Calculated properties

We ran HSE06 on NaRuF₆ (R3̄, rhombohedral) and found that its computed bandgap is 3.8 eV.
When Mn₄AlGeC₂ (P6̄m2, hexagonal) is calculated with r²SCAN, the computed bandgap is 0.0 eV.
We ran HSE06 on K₄U₃S₁₀ (I4mm, tetragonal) and found that its computed bandgap is 0.2 eV.
We ran HSE06 on Ba₆Si₂HBr₃ (C2/m, monoclinic) and found that its computed bandgap is 0.5 eV.
When C₁₈H₂₀N₈O₂Pt (P1̄, triclinic) is calculated with r2SCAN+rVV10, the computed bandgap is 2.8 eV.
When Ba₂PrPaS₆ (P2₁/c, monoclinic) is calculated with HSE06 (remark: 4f levels left out), the computed bandgap is 3.2 eV.
We ran HSE06 on CdZnO2 (P3m1) and found that its computed bandgap is 1.3 eV.
We ran HSE06 on rock-salt SnSe (Fm3̄m, cubic) and found that its computed bandgap is 0.0 eV. When SnSe (orthorhombic distorted rocksalt) is measured, the band gap is 0.9 eV.
We ran HSE06 on TlYOSe (P4/nmm, tetragonal) and found that its computed bandgap is 1.2 eV.
When Li₂ZnW₂O₈ (P1̄, triclinic) is calculated with HSE06, the computed bandgap is 4.9 eV.
When SrMgPaN₃ (P2₁/m, monoclinic) is calculated with HSE06, the computed bandgap is 3.1 eV.
When HgTi₂Br₆ (C2/m, monoclinic) is calculated with HSE06, the computed bandgap is 1.9 eV.
When NiRh₂Pt (I4/mmm, tetragonal) is calculated with r²SCAN, the computed bandgap is 0.0 eV.
We ran HSE06 on LiHg2IO6 (R-3) and found that its computed bandgap is 2.2 eV.
We ran HSE06 on MoO3 (R3c) and found that its computed bandgap is 3.7 eV. As measured, MoO3 (Pnma) has a band gap of 2.9 eV (direct).
We ran HSE06 on PtS₂ (R3̄m, rhombohedral) and found that its computed bandgap is 1.5 eV. As measured, PtS2 (P-3m1) has a band gap of 0.95 eV (layer-type structure).